Simulation summary

crystal & system & method & remark & dopant or impurity segregation energy, bulk Rh substitutional site as zero (negative if trapped) [eV] \\
\hline
Sn segregated at the Σ5 (310)[001] symmetric tilt grain boundary in fcc Rh & Rh-site substitution at the site of greatest compression, GB area per solute 0.91 nm² & r²SCAN & this method missed its lab check & -0.09 \\